DFT results

Ir<sub>2</sub>B (Pnnm) was studied in r²SCAN, where its ΔH<sub>f</sub> equals -0.07 eV atom⁻¹.
Within r²SCAN, Sc<sub>2</sub>HfSiO<sub>12</sub>As<sub>2</sub> (Imma) is found to have a ΔH<sub>f</sub> of -2.77 eV atom⁻¹.
Ni11Ru11Al20Te2 (P-4m2) was studied in r²SCAN, where its ΔH<sub>f</sub> equals -0.70 eV atom⁻¹.
Within r²SCAN, Pd<sub>4</sub>Rh<sub>2</sub>Co<sub>3</sub> (Cm) is found to have a ΔH<sub>f</sub> of 0.03 eV atom⁻¹.
Within r²SCAN, Ir<sub>2</sub>Ta<sub>4</sub>N (Fd-3m) is found to have a ΔH<sub>f</sub> of -0.79 eV atom⁻¹.
Within r2SCAN+rVV10, In<sub>3</sub>Se<sub>4</sub>S (P3m1) is found to have a ΔH<sub>f</sub> of -0.55 eV atom⁻¹.
AgBa<sub>2</sub>AsS (P6<sub>3</sub>/mmc) was studied in r2SCAN+rVV10, where its ΔH<sub>f</sub> equals -1.54 eV atom⁻¹.
Within r2SCAN+rVV10, ZnCoLa<sub>2</sub>NaB (P4/nmm) is found to have a ΔH<sub>f</sub> of -0.26 eV atom⁻¹.